Computed values

Sn$_2$SSe$_3$ (Pm, monoclinic), free-standing 2D crystal, 3 layers
functional: PBE+D3(BJ)
remark: doubtful
ionization potential: 6.08 eV

SnPtSe$_4$ (C2/c, monoclinic)
functional: PBE+D3(BJ)
theoretical bandgap energy: 0.00 eV

Al$_3$InP$_2$Sb$_2$ (P1, triclinic), neutral P vacancy (V$_{P}$) (next to 2 Al and 2 In), 32-atom cell, from the pure elements
functional: PBE
formation enthalpy: 2.60 eV

Ag$_5$In$_3$ (P$\bar{3}$m1, trigonal)
functional: LDA
remark: doubtful: it includes the strain energy of another functional's geometry
formation energy from the elements: 0.13 eV per atom